Q: What does DFT (PBEsol) give for MgFBr [P6_3/mmc, No. 194]?
A: The average electron effective mass is 0.37 m₀.

Q: What does PBEsol+D3 give for Ca2MgZnN2I2 [Cmm2, No. 35] (at the lattice parameters of Ca2MgCdN2I2)?
A: The average electron effective mass is 0.26 m₀.

Q: What does DFT (PBE) give for Al2PAs [R3m]?
A: The average electron effective mass is 0.33 m₀.

Q: What does DFT (r2SCAN) give for In4BP5 [Cm, No. 8] (biaxially strained by +1% in the (001) plane)?
A: The average electron effective mass is 0.31 m₀.

Q: What does DFT (PBEsol) give for Pb3Ti2SnO9 [P4/mmm, No. 123] (P = 12 GPa)?
A: The average electron effective mass is 0.65 m₀.

Q: What does DFT (PBE) give for BiFeAl2O6 [R3, No. 146] (remark: not the ground state; doubtful)?
A: The average electron effective mass is 4.04 m₀.

Task: estimate the DFT (r2SCAN) result for perovskite CsCdF3 (biaxially strained by +1% in the (001) plane).
Answer: average electron effective mass 0.42 m₀

Task: estimate the DFT (PBEsol) result for Cs2ScTlCl6 [Fm-3m, No. 225] (biaxially strained by +1.6% in the (001) plane).
Answer: average electron effective mass 1.60 m₀

Q: What does DFT (PBE) give for cubic BaTiO3 [Pm-3m, No. 221] (biaxially strained by +2% in the (001) plane)?
A: The average electron effective mass is 0.64 m₀.
As measured, unstrained BaTiO3 (phase not stated) has an electron mass of 10 m_e (smallest effective mass, slightly oxygen-deficient).

Q: What does WC give for Cs2YAgF6 [Fm-3m, No. 225]?
A: The average electron effective mass is 0.50 m₀.

Q: What does DFT (r2SCAN) give for cubic CaZrO3?
A: The average electron effective mass is 0.53 m₀.

Q: What does rVV10 give for MnSbS3 [R-3, No. 148] ((0001)-plane biaxial strain: -2.4%, cell clamped out of plane)?
A: The average electron effective mass is 0.81 m₀.

Task: estimate the DFT (PBEsol) result for Cs4HfZrI12 [R-3m, No. 166] (remark: doubtful).
Answer: average electron effective mass 1.10 m₀

Q: What does DFT (LDA) give for PbGa2O4 [Cc, No. 9] (biaxially strained by -0.75% in the (001) plane) (remark: doubtful)?
A: The average electron effective mass is 1.09 m₀.

Task: estimate the DFT (r2SCAN) result for Li2GeMoO6 [R-3] (at 6 GPa) (remark: doubtful).
Answer: average electron effective mass 1.60 m₀

Task: estimate the PBE+D3 result for CdZn4Se5 [I-4m2, No. 119] ((100)-plane biaxial strain: -3%, cell clamped out of plane).
Answer: average electron effective mass 0.10 m₀